Computed values

compound  space group  case  method  remark  formation energy [eV]
AlGaInAs3  C2  neutral antisite gallium on the arsenic sublattice (GaAs) (next to 2 Al, 1 Ga and 1 In), 36-site supercell, all Δμ = 0 relative to the elemental phases  HSE06  doubtful: it includes the strain energy of another functional's geometry  3.0